DFT results

- theta-aluminum(III) oxide(1 1 0) slab, thickness t = 5.7 Å: GGA-PBEsol ionization energy 7.3 eV
- TaNO(0 0 1) slab in No. 12, thickness t = 12.8 Å: GGA-PBE ionization energy 5.9 eV
- RbAuI3 in C2/m, (100) surface, 11.7 Å film: SCAN ionization energy 5.3 eV
- Mg4SiGe in R-3m, (11-20) surface, 11.2 Å film: HSE06 ionization energy 4.2 eV